compound  symmetry  system  theory  remark  isotropic ¹²¹Sb hyperfine coupling a [MHz]  axial ¹²¹Sb hyperfine coupling b (A∥ = a + 2b) [MHz]
diamond-cubic Ge  Fd-3m  Sb on Ge's site next to a vacancy of Ge, at the measured lattice, charge -2, spin 1/2, about Cs symmetry, nucleus: Sb with 3 Ge at 2.64 to 2.65 Å, part of the defect, 3.37 Å from the atom with the most spin  DFT-HSE06  probably depends on the cell's size; the isotropic part lacks core polarization  -35.5  0.95